DFT results

Q: What does r²SCAN give for an O atom (bonded to 2 Ga and 1 Zn; 3.38 Å from the defect) at interstitial H (charge -1; as H on metal; nearest metals Zn at 1.7 Å, Zn at 1.9 Å, Ga at 2.4 Å, Ga at 3.2 Å and Zn at 3.3 Å) in amorphous Ga-Zn oxide (Ga:Zn = 1:1) (remark: not checked against measurements; a learned potential made the glass; usually not the lowest form at this charge; without the cell's charged background, about 0.2 eV higher per unit of positive charge; with the core hole its sign may differ)?
A: The O 1s BE shift (initial state only) vs. mean O BE of the defect-free film is 0.02 eV and the O 1s binding energy shift in the initial-state approximation, relative to the same atom without the defect is 0.01 eV.

Q: What does r²SCAN give for an O atom (bonded to 1 In and 2 Ga; 3.10 Å from the defect) at an O vacancy holding one H (charge -1; as H on metal; the missing O was bonded to 1 In and 2 Ga; nearest metals Ga at 1.9 Å, In at 2.0 Å, Ga at 2.4 Å, Ga at 3.4 Å and Ga at 3.6 Å) in non-crystalline In-Ga oxide of metal composition In:Ga = 1:5 (remark: not checked against measurements; a learned potential made the glass; metals trap two of the electrons, and in HSE06 such forms are almost never as stable as charge +1; without the cell's charged background, about 0.2 eV higher per unit of positive charge; with the core hole its sign may differ)?
A: The O 1s BE shift (initial state only) vs. mean O BE of the defect-free film is -0.29 eV and the O 1s binding energy shift in the initial-state approximation, relative to the same atom without the defect is -0.30 eV.

Task: estimate the r²SCAN result for an O atom (bonded to 2 In and 2 Ga; 2.65 Å from the defect) at an O vacancy (charge +2; the missing O was bonded to 2 In and 1 Ga; nearest metals Ga at 1.8 Å, In at 2.5 Å, In at 2.6 Å, In at 2.9 Å and In at 3.4 Å) in non-crystalline In-Ga oxide of metal composition In:Ga = 2:1 (remark: not checked against measurements; a learned potential made the glass; includes a lasting rearrangement of the glass; without the cell's charged background, about 0.2 eV higher per unit of positive charge; with the core hole its sign may differ).
Answer: O 1s BE shift (initial state only) vs. mean O BE of the defect-free film 0.83 eV and O 1s binding energy shift in the initial-state approximation, relative to the same atom without the defect 0.35 eV

Task: estimate the r²SCAN result for an O atom (bonded to 3 In and 1 Zn; 3.68 Å from the defect) (the higher in shift of 2 such) at interstitial H (charge -1; as a hydroxyl; nearest metals Zn at 2.3 Å, In at 2.4 Å, In at 2.7 Å, In at 2.8 Å and In at 3.0 Å) in a-In–Ga–Zn–O with cation ratio In:Ga:Zn = 3:1:2 (remark: not checked against measurements; a learned potential made the glass; metals trap two of the electrons, and in HSE06 such forms are almost never as stable as charge +1; includes a lasting rearrangement of the glass; without the cell's charged background, about 0.2 eV higher per unit of positive charge; with the core hole its sign may differ).
Answer: O 1s BE shift (initial state only) vs. mean O BE of the defect-free film 0.61 eV and O 1s binding energy shift in the initial-state approximation, relative to the same atom without the defect 0.27 eV

Task: estimate the r²SCAN result for an O atom (bonded to 3 In and 1 Ga; to 2 In and 1 Ga without the defect; 3.25 Å from the defect) at interstitial H (charge -1; as a hydroxyl; nearest metals In at 2.6 Å, In at 2.7 Å, Ga at 2.8 Å, In at 2.8 Å and In at 3.0 Å) in non-crystalline In-Ga oxide of metal composition In:Ga = 1:1 (remark: not checked against measurements; a learned potential made the glass; the structure isn't a minimum in HSE06; metals trap two of the electrons, and in HSE06 such forms are almost never as stable as charge +1; includes a lasting rearrangement of the glass; without the cell's charged background, about 0.2 eV higher per unit of positive charge; with the core hole its sign may differ).
Answer: O 1s BE shift (initial state only) vs. mean O BE of the defect-free film -0.17 eV and O 1s binding energy shift in the initial-state approximation, relative to the same atom without the defect 0.12 eV

Task: estimate the r²SCAN result for an O atom (bonded to 2 In, 1 Ga and 1 Zn; 2.76 Å from the defect) at interstitial H (charge -1; as H on metal; nearest metals In at 1.7 Å, Ga at 2.6 Å, Zn at 2.7 Å, Ga at 2.8 Å and Zn at 3.1 Å) in a-In–Ga–Zn–O with cation ratio In:Ga:Zn = 2:1:3 (remark: not checked against measurements; a learned potential made the glass; usually not the lowest form at this charge; includes a lasting rearrangement of the glass; without the cell's charged background, about 0.2 eV higher per unit of positive charge; with the core hole its sign may differ).
Answer: O 1s BE shift (initial state only) vs. mean O BE of the defect-free film 0.40 eV and O 1s binding energy shift in the initial-state approximation, relative to the same atom without the defect -0.04 eV

Q: What does r²SCAN give for an O atom (bonded to 1 In, 1 Ga and 2 Zn; 2.91 Å from the defect) at an O vacancy holding two H (charge +2; as one H on metal and a hydroxyl; the missing O was bonded to 1 In, 1 Ga and 1 Zn; nearest metals In at 2.0 Å, Ga at 2.0 Å, Zn at 2.5 Å, Zn at 2.9 Å and Ga at 2.9 Å) in amorphous InGaZnO4 (cooled at 3 K/ps) (remark: not checked against measurements; a learned potential made the glass; without the cell's charged background, about 0.2 eV higher per unit of positive charge; with the core hole its sign may differ)?
A: The O 1s BE shift (initial state only) vs. mean O BE of the defect-free film is 0.41 eV and the O 1s binding energy shift in the initial-state approximation, relative to the same atom without the defect is 0.08 eV.

Q: What does r²SCAN give for an O atom (bonded to 1 Ga and 2 Zn; 3.28 Å from the defect) at interstitial H (charge -1; as a hydroxyl; nearest metals Ga at 2.5 Å, Ga at 2.6 Å, Zn at 2.7 Å, Zn at 2.7 Å and Zn at 3.0 Å) in a-In–Ga–Zn–O with cation ratio In:Ga:Zn = 2:1:2 (remark: not checked against measurements; a learned potential made the glass; it may ionize in a larger cell; metals trap two of the electrons, and in HSE06 such forms are almost never as stable as charge +1; includes a lasting rearrangement of the glass; without the cell's charged background, about 0.2 eV higher per unit of positive charge; with the core hole its sign may differ)?
A: The O 1s BE shift (initial state only) vs. mean O BE of the defect-free film is -0.47 eV and the O 1s binding energy shift in the initial-state approximation, relative to the same atom without the defect is -0.28 eV.